HSE06 hybrid DFT predicts that the Sc_{Hf}-Li_{i} associate in monoclinic hafnium oxide in No. 14 (charge +1, spin 1/2, about C1 symmetry, nucleus: Hf with 7 O at 2.04 to 2.21 Å, 2.21 Å from the atom with the most spin) (remark: the isotropic part lacks core polarization) has an isotropic ¹⁷⁷Hf hyperfine coupling a of -13.5 MHz and an axial ¹⁷⁷Hf hyperfine coupling b (A∥ = a + 2b) of -0.55 MHz.
r²SCAN on HSE06 geometries gives Si on Hf's site next to W on Hf's site in HfZrO4 in Pc (polar orthorhombic phase, Hf and Zr in alternate (001) planes, charge +1, spin 1/2, about C1 symmetry, nucleus: Hf with 7 O at 2.02 to 2.29 Å, 3.75 Å from the atom with the most spin) (remark: hardly checked against measurements for such a metal; the isotropic part lacks core polarization) an isotropic ¹⁷⁷Hf hyperfine coupling a of 4.32 MHz and an axial ¹⁷⁷Hf hyperfine coupling b (A∥ = a + 2b) of 0.43 MHz.